Simulation summary

1. rhombohedral BiSbSe₃ (No. 160), -0.5% [112̄0] uniaxial strain: PBE+D3(BJ) E(ε) − E(0) 0.141 meV per atom, applied uniaxial stress (σ > 0 for tension) -0.320 GPa
2. MgZnPI, two-dimensional (2D) nanosheet, uniaxial ΔL/L0 = +1% along the in-plane direction orthogonal to a shortest lattice vector: DFT-LDA E(ε) − E(0) 0.608 meV per atom, uniaxial stress as force per unit width (positive for tension) 0.602 N/m
3. orthorhombic hafnium(IV) silicate (No. 65), +1.5% [001] uniaxial strain: PET-OMat-S (machine-learned potential) E(ε) − E(0) 2.508 meV per atom, applied uniaxial stress (σ > 0 for tension) 5.070 GPa
4. tetragonal ordered Hf₀.₅Ti₀.₅O₂ (No. 113), +0.5% [100] uniaxial strain: PET-OMAD-S (machine-learned potential) E(ε) − E(0) 0.031 meV per atom, applied uniaxial stress (σ > 0 for tension) 0.411 GPa